{"compound": "Cu1 Pt2 Y2", "space_group": "Immm", "method": "r2SCAN", "remark": "doubtful: the average over energy may be far from the value at the Fermi level itself, and can even change the other way", "density of states within about 0.2 eV of the Fermi energy [states/eV per atom]": 0.507}